Within r²SCAN, tetragonal SnHfO$_{4}$ (space group I-4m2) (+0.8% (110) biaxial strain) is found to have a min. optical phonon freq. at Γ (imag. as negative) of 130.8 cm^-1, an orientation-averaged phonon thermal conductivity at 300 K of 21.30 W/m-K, a κ$_{ph}$(300 K) perpendicular to the c axis of 25.75 W/m-K, a κ$_{L}$,c(300 K) of 12.42 W/m-K and an isotopically pure lattice thermal conductivity κ$_{pure}$ at 300 K, averaged over x, y and z of 21.58 W/m-K.
tetragonal AgTi$_{2}$ (space group I4/mmm) (under uniaxial strain of +2% in the [100] direction, other dimensions fixed) was studied in GGA-PBEsol, where its min. optical phonon freq. at Γ (imag. as negative) equals 127.9 cm^-1.
Within PET-OMat-S (machine-learned potential), rhombohedral Rh$_{5}$Mg (space group R32) (-1.2% (0001) biaxial strain) is found to have a min. optical phonon freq. at Γ (imag. as negative) of 101.4 cm^-1.
Within GGA-PBEsol, Ti2TaAl (space group Fm-3m) is found to have a min. optical phonon freq. at Γ (imag. as negative) of 167.1 cm^-1, an electron-phonon interaction constant lambda of 0.615 and an electron MFP at 300 K of 2.500 nm.
Within rVV10, orthorhombic BN (space group Fmm2) is found to have a min. optical phonon freq. at Γ (imag. as negative) of 750.0 cm^-1.
Within MACE-MPA-0 (machine-learned potential), Au7Sn (space group Fm-3m) is found to have a min. optical phonon freq. at Γ (imag. as negative) of 35.28 cm^-1.
tetragonal Cs$_{2}$TeI$_{4}$ (space group I4/mmm) was studied in r2SCAN+D4, where its min. optical phonon freq. at Γ (imag. as negative) equals 13.44 cm^-1, its mean electronic dielectric constant ε$_{∞}$ equals 3.686 and its long-wavelength refractive index n$_{∞}$ averaged over polarisation directions equals 1.920.
tetragonal CuNiZrSi$_{2}$ (space group I-4m2) ([100] axis strained uniaxially by -1.2%) was studied in SevenNet-l3i5 (machine-learned potential), where its min. optical phonon freq. at Γ (imag. as negative) equals 137.2 cm^-1.
orthorhombic PtPdCd$_{2}$Ca (space group Cmcm) was studied in PET-MAD-S 1.6 (machine-learned potential), where its min. optical phonon freq. at Γ (imag. as negative) equals 36.93 cm^-1.
Within HSE, orthorhombic Cu$_{2}$NiSc$_{3}$ (space group Cmmm) is found to have a min. optical phonon freq. at Γ (imag. as negative) of 53.51 cm^-1.
orthorhombic ZrTiGe (space group Pmm2) was studied in SevenNet-0 (machine-learned potential), where its min. optical phonon freq. at Γ (imag. as negative) equals 101.2 cm^-1.
rhombohedral In$_{4}$PAsSb$_{2}$ (space group R3m) was studied in r²SCAN, where its min. optical phonon freq. at Γ (imag. as negative) equals 30.14 cm^-1.
tetragonal NiPdIn$_{2}$ (space group P4/mmm) (fixed Mg$_{2}$PdNi cell) was studied in r²SCAN, where its min. optical phonon freq. at Γ (imag. as negative) equals 95.01 cm^-1.
TiNiSi4 (space group R-3m) (+1.5% uniaxial strain along [11-20]) was studied in GGA-PBEsol, where its min. optical phonon freq. at Γ (imag. as negative) equals 149.2 cm^-1.
Within HSE, tetragonal Zn$_{4}$PdCu$_{2}$ (space group I4/mmm) is found to have a min. optical phonon freq. at Γ (imag. as negative) of 43.06 cm^-1.
Within r²SCAN, orthorhombic Al$_{2}$GaScN$_{4}$ (space group Cmmm) ([100] axis strained uniaxially by -0.75%) is found to have a min. optical phonon freq. at Γ (imag. as negative) of 190.6 cm^-1.
Within GGA-PBEsol, Au2AgCoIn2 (space group P-4m2) (remark: not the ground state) is found to have a min. optical phonon freq. at Γ (imag. as negative) of 55.92 cm^-1.
Within vdW-DF3-opt2, monoclinic PdSe$_{2}$ (space group P2$_{1}$/c) (under 1 GPa pressure) is found to have a min. optical phonon freq. at Γ (imag. as negative) of 57.40 cm^-1.
monoclinic AlGa$_{2}$InP$_{4}$ (space group C2/m) (fixed InGa$_{2}$AlAs$_{4}$ cell) was studied in GGA-PBEsol, where its min. optical phonon freq. at Γ (imag. as negative) equals -74.23 cm^-1.
V2Pt (space group Fmmm) was studied in GGA-PBEsol, where its min. optical phonon freq. at Γ (imag. as negative) equals 132.1 cm^-1.
hexagonal Be$_{3}$N$_{2}$ (space group P6$_{3}$/mmc) was studied in GGA-PBEsol, where its min. optical phonon freq. at Γ (imag. as negative) equals 240.0 cm^-1, its mean electronic dielectric constant ε$_{∞}$ equals 4.856, its long-wavelength refractive index n$_{∞}$ averaged over polarisation directions equals 2.204 and its Δn (n$_{e}$ − n$_{o}$) equals 0.210.
tetragonal Co$_{2}$ZrAs$_{2}$ (space group I4/mmm) (fixed ZrCo$_{2}$P$_{2}$ cell) was studied in r²SCAN, where its min. optical phonon freq. at Γ (imag. as negative) equals 150.4 cm^-1.
Mg2Pd2Al (space group Immm) was studied in GGA-PBEsol, where its min. optical phonon freq. at Γ (imag. as negative) equals 83.51 cm^-1, its electron-phonon interaction constant lambda equals 0.380 and its electron MFP at 300 K equals 11.73 nm.
Within r²SCAN, monoclinic NiCaBa (space group P2$_{1}$/m) ([100] axis strained uniaxially by -2%) is found to have a min. optical phonon freq. at Γ (imag. as negative) of 46.52 cm^-1.